{"formula": "ZrMnFe", "sg": "Amm2", "xc": "DFT-r2SCAN", "plasma frequency [eV]": 2.08, "rms Fermi velocity [×10⁵ m/s]": 2.07, "resistivity times mean free path [×10⁻¹⁶ Ω m²]": 25.1, "lowest plasma frequency [eV]": 2.01, "highest plasma frequency [eV]": 2.12, "resistivity times mean free path along best axis [×10⁻¹⁶ Ω m²]": 24.1}
{"formula": "triclinic V3O4F2", "sg": "#2", "xc": "r²SCAN+U", "plasma frequency [eV]": 0.22, "rms Fermi velocity [×10⁵ m/s]": 1.00, "lowest plasma frequency [eV]": 0.14, "highest plasma frequency [eV]": 0.31, "resistivity times mean free path along best axis [×10⁻¹⁶ Ω m²]": 596, "spin polarisation of current [%]": 100}
{"formula": "ScNiRuSi2", "sg": "I-4m2", "xc": "DFT-r2SCAN", "plasma frequency [eV]": 4.23, "rms Fermi velocity [×10⁵ m/s]": 4.47, "resistivity times mean free path [×10⁻¹⁶ Ω m²]": 14.0, "lowest plasma frequency [eV]": 3.72, "highest plasma frequency [eV]": 5.10, "resistivity times mean free path along best axis [×10⁻¹⁶ Ω m²]": 10.6}
{"formula": "tetragonal MgTi2W", "sg": "#123", "xc": "DFT-r2SCAN", "plasma frequency [eV]": 3.46, "rms Fermi velocity [×10⁵ m/s]": 3.12, "resistivity times mean free path [×10⁻¹⁶ Ω m²]": 13.6, "lowest plasma frequency [eV]": 2.81, "highest plasma frequency [eV]": 3.74, "resistivity times mean free path along best axis [×10⁻¹⁶ Ω m²]": 11.7}